Computed values

Formula; Symmetry; Method; Result
Rb2SnF8; C2/m; r²SCAN shifted to the HSE06 gap; "refractive index at long wavelengths 1.40; electronic permittivity 1.95; refractive index at 589 nm 1.40; birefringence at long wavelengths 0.091; birefringence at 589 nm 0.099; Abbe number 76"
MnTa₂Se₅; Cmcm; r²SCAN+rVV10; states at the Fermi level 0.26 per eV per atom
CaLaPtCu; Amm2; DFT-r2SCAN; "electrons per atom (filled shells, La 5d) 2.3; band centre from the Fermi level (filled shells, La 5d) -2.43 eV; electrons per atom (filled shells, La 4f) 0.2; band centre from the Fermi level (filled shells, La 4f) -2.22 eV; electrons per atom (filled shells, Pt 5d) 9.1; band centre from the Fermi level (filled shells, Pt 5d) -3.44 eV"
Mg₆AuGa₂; P6̄2m; DFT-r2SCAN; formation energy -0.28 eV/atom
Au5As; P4/mmm; DFT-r2SCAN; "states at the Fermi level per eV per atom of its element (Au 5d) 0.083; states at the Fermi level per eV per atom of its element (As 4s) 0.035; states at the Fermi level per eV per atom of its element (As 4p) 0.52"
DyRh₃B₂; P6/mmm; DFT-r2SCAN; "width of hyperbolic range 0.00 eV; mean interband ε2 from 800 to 2500 nm 32"
C16H8O9Sn3; P-1; r²SCAN+rVV10; "mean Bader charge (Sn) 1.46 e; mean Bader charge (H) 0.09 e; mean Bader charge (C) 0.40 e; mean Bader charge (O) -1.28 e"
SrPdSn₂Si; I4mm; DFT-r2SCAN; calculated band gap with spin-orbit coupling 0.00 eV